Computed values

Li2C3 (space group #12) by GGA-PBE -> mean first-shell distance ⟨R⟩ for the C site 1.721 Å